First-principles data

We ran r2SCAN on LiRuSc2 in Fm-3m, no. 225 and found that its net spin moment is 0.00 Bohr magnetons per atom. When orthorhombic OsB2 in Pmmn is calculated with r²SCAN+rVV10, the net spin moment is 0.00 Bohr magnetons per atom.